Computed values

Mg6SeS2Te3 [P-62m]
functional: r2SCAN+D3(BJ)
remark: doubtful: it includes the strain energy of another functional's geometry
excess enthalpy over a mechanical mixture of P-6m2 Mg2STe and P-6m2 Mg2SeTe: 0.175 meV per atom